We ran PBEsol ΔSCF on r2SCAN+rVV10 geometries on a surface Cu atom (bonded to 9 Cu, and to O of the adsorbate; 0.1 Å above the adsorbate-free surface's top heavy atom) beside the adsorbed product of the step MoO2Cl* → MoO2* + Cl* (earlier: MoO2Cl2 dissociates at its bond to Cl) on bare Cu(111) slab (adsorbate coverage of 1.14 per nm²) (remark: its lab check passed, but had no case like this; the product may have lower forms) and found that its core-level Cu 2p3/2 binding energy (from the Fermi level, calibrated to one measured line) is 932.49 eV and its core-level Cu 2p3/2 binding-energy shift (relative to the substrate's own line) is -0.32 eV.